Computed values

SrTi2As2O (space group P4/mmm)
functional: r2SCAN
shear modulus: 27 GPa
Young's modulus: 73 GPa

Hf3SiN2 (space group P63/mmc, hexagonal)
functional: r2SCAN
shear modulus: 122 GPa
Young's modulus: 308 GPa

ScTiO (space group Imma)
functional: r2SCAN
shear modulus: 81 GPa
Young's modulus: 204 GPa

Ag2CuFeO4 (space group P2/m, monoclinic)
functional: r2SCAN+U
shear modulus: 40 GPa
Young's modulus: 110 GPa

HfTiIr (space group I4mm, tetragonal)
functional: r2SCAN
shear modulus: 84 GPa
Young's modulus: 217 GPa

Zr4ZnGa3 (space group Pmm2, orthorhombic)
functional: r2SCAN
shear modulus: 69 GPa
Young's modulus: 174 GPa

Cu2HgIn2S5 (space group C2, monoclinic)
functional: r2SCAN
shear modulus: 24 GPa
Young's modulus: 65 GPa

Yb3Pd4Ge4 (space group Immm)
functional: r2SCAN
shear modulus: 49 GPa

Cr5Se8 (space group C2/m, monoclinic)
functional: r2SCAN
shear modulus: 34 GPa
Young's modulus: 86 GPa

Pt2Al (space group Pmma, orthorhombic)
functional: r2SCAN
shear modulus: 95 GPa
Young's modulus: 249 GPa

Au2InGe (space group Pmmn, orthorhombic)
functional: r2SCAN
shear modulus: 22 GPa
Young's modulus: 62 GPa

Ba2AmTiO6 (space group P4/mmm, tetragonal)
functional: r2SCAN
shear modulus: 79 GPa
Young's modulus: 201 GPa